{"formula": "silylated α-cristobalite SiO2(101) (OSiMe3 coverage 2.4 nm⁻², OH coverage 2.4 nm⁻²)", "case": "band of the rock of CH3 bonded to Si (mixed with the antisymmetric Si-C stretch of CH3 bonded to Si; the 3rd highest in wavenumber of 3 such; 2 modes per cell) at the reacting site after the step O-H* + SiMe3(NMe2) → O-SiMe3* + HNMe2, supercell cross-section 1.6 nm²", "xc": "rev-vdW-DF2", "remark": "not checked against measurements; one of several forms of this termination; the product may have lower forms; less sure, as it couples to atoms that were held", "infrared intensity I_⊥ (per cell, field perpendicular to the surface plane) [km/mol]": 0.7}